{"compound": "the gas-phase ligand exchange SiH2I2 + AlI3 → SiHI3 + AlHI2", "method": "ωB97X-D3(BJ)", "r_Al–H (new bond in product 2) [Å]": 1.57, "Mayer bond order of the second product's new aluminum–hydrogen bond": 0.96, "Hirshfeld charge of the aluminum atom in the second product [e]": 0.41}
{"compound": "the gas-phase abstraction AlH(CH3)2 + Br → Al(CH3)2 + HBr", "method": "ωB97X-D3(BJ)", "r(Al–H) of the reacting bond in the first reactant [Å]": 1.59, "Mayer bond order of the reacting Al-H bond in the first reactant": 0.94, "Al partial charge in the first reactant (Hirshfeld scheme) [e]": 0.55}